Calculated properties

crystal	symmetry	system	method	remark	result
NbO2(NO3)	C2/c	(010) surface	r²SCAN+rVV10	-	semilocal ionisation energy 8.54 eV; semilocal electron affinity 6.61 eV
LaNiIn2	Cmcm	-	r²SCAN	-	formation energy -0.53 eV per atom
Ba₂Be₂O₃Te	R32, No. 155	-	HSE06	-	formation energy -2.62 eV per atom
Mg9Zn10SnTe20	I-4	-	r²SCAN	-	bulk modulus 42 GPa
Mo₇Si₁₅BAsO₄₈	P1, No. 1	-	r²SCAN+U	the magnetic order is undecided	largest atomic moment 1.06 μB; magnetisation 0.05 T; lead of parallel spins over the best other order -3.3 meV per magnetic atom
Sr₂LaAlO₅	Pbcm, No. 57	-	r²SCAN+U, at the ground state's structure	-	estimated depth of Ce³⁺'s 5d level below the conduction band 0.60 eV
SrBiSe₂	P4/mmm, No. 123	-	r²SCAN+rVV10	-	formation energy -1.26 eV per atom
Ti₅ON₃	R3m, No. 160	-	r²SCAN	-	formation energy -1.94 eV per atom
LiMnTa2O6	R3	-	r²SCAN	-	formation energy -2.68 eV per atom
Na₃GaSiO₅	Pna2₁, No. 33	-	r²SCAN	-	magnetic moment 0.00 μB per atom
Zr₃SnO	Cmcm, No. 63	-	r²SCAN	-	volume 18.2 Å³ per atom
enargite Cu₃AsS₄	-	(010) facet	r²SCAN+rVV10	-	surface energy 0.45 J/m²
Mg₃VS₄	P3̄m1, No. 164	-	r²SCAN+rVV10	-	bulk modulus 86 GPa
CsBaBi₂Nb₃O₁₂	R32, No. 155	-	r²SCAN, harmonic	-	lowest optical phonon at Γ (negative if imaginary) by r2SCAN 50 cm⁻¹; highest phonon at Γ without the LO shift by r2SCAN 865 cm⁻¹; lowest phonon among the waves that double the cell (negative if imaginary) by r2SCAN 19 cm⁻¹; most imaginary phonon (negative, or 0 if there is none) by r2SCAN 0 cm⁻¹; top of the phonon spectrum by r2SCAN 876 cm⁻¹; mean phonon frequency by r2SCAN 317 cm⁻¹
La₈Ga₁₆O₃₅S	Cm, No. 8	-	r²SCANh	-	volume 13.2 Å³ per atom
Na₄Zn₃S₅	Pnma, No. 62	-	DD-RSH-CAM with spin-orbit coupling	-	calculated band gap 4.11 eV